Simulation summary

r2SCAN gives Ba2 F1 In1 O3 in #129 an average vibrational frequency of the barium atoms of 101 cm⁻¹, an average vibrational frequency of the indium atoms of 184 cm⁻¹, an average vibrational frequency of the oxygen atoms of 340 cm⁻¹ and an average vibrational frequency of the fluorine atoms of 155 cm⁻¹.

r²SCAN+rVV10 gives Ba1 S3 Sn1 in #62 an average vibrational frequency of the barium atoms of 91 cm⁻¹, an average vibrational frequency of the tin atoms of 132 cm⁻¹ and an average vibrational frequency of the sulfur atoms of 225 cm⁻¹.

r²SCAN+U predicts that Fe3Si2O8 in P21/c has an average vibrational frequency of the iron atoms of 234 cm⁻¹, an average vibrational frequency of the silicon atoms of 573 cm⁻¹ and an average vibrational frequency of the oxygen atoms of 494 cm⁻¹.

r2SCAN gives LiMgAsO4 in Pnma an average vibrational frequency of the lithium atoms of 315 cm⁻¹, an average vibrational frequency of the magnesium atoms of 313 cm⁻¹, an average vibrational frequency of the arsenic atoms of 334 cm⁻¹ and an average vibrational frequency of the oxygen atoms of 472 cm⁻¹.